TASK predicts that Ga replacing Si near the interface of an amorphous SiO₂ layer on amorphous InGaZnO₄ (site in the amorphous SiO₂ film, 1.3 Å off interface 1, CN = 4 (O)) (remark: one site in one model; one charge is only metastable; involves a charge at which the stack's own anions bond to each other; the same calculation in HSE06 missed its lab check) has a defect level (+1/0) above EV of a-InGaZnO₄ of -0.32 eV and a defect level (+1/-1) above EV of a-InGaZnO₄ of -0.24 eV.

HISS gives Al-site Si with added H close to the a-Al₂O₃/a-InGaZnO₄ interface (d_int = 0.9 Å (in a-Al₂O₃, from interface #1)) (remark: one site in one model; a metastable level in HSE06; the passivant doesn't stay bonded at the defect; the same calculation in HSE06 missed its lab check) a defect level (+1/0) above EV of a-InGaZnO₄ of 2.02 eV.

TASK gives Ga-site Al with added F close to the a-HfO₂/a-InGaZnO₄ interface (d_int = 2.9 Å (in a-InGaZnO₄, from interface #1)) (remark: one site in one model; a metastable level in HSE06; involves a charge at which the stack's own anions bond to each other; the same calculation in HSE06 missed its lab check) a defect level (+1/0) above EV of a-InGaZnO₄ of 0.39 eV.